compound  space group  system  theory  remark  result
GaPt$_{2}$SrGe  P4/nmm  -  DFT (PBEsol)  -  density of states within about 0.2 eV of the Fermi energy 0.568 states/eV per atom
Sn$_{3}$In$_{12}$Mg  P4/mmm  neutral tin vacancy (VSn) (site 1 of 2), 32-atom cell  DFT (PBEsol)  -  density of states within about 0.4 eV of the Fermi energy 0.450 states/eV per atom
ordered Sn$_{0.75}$Ge$_{0.25}$O$_{2}$  Immm  neutral lithium in an interstitial position (Li$_{\mathrm{i}}$), 24-atom cell  HSE06 hybrid DFT  -  calculated largest spacing between adjacent energy levels near the Fermi level 2.623 eV; calculated energy separation between the highest filled and lowest empty states 0.000 eV
magnesium metasilicate  Imm2  substitutional sulfur on the oxygen site (SO) (site 1 of 4), 1 in 18  DFT-LDA  doubtful: it includes the strain energy of another functional's geometry  substitutional energy 5.93 eV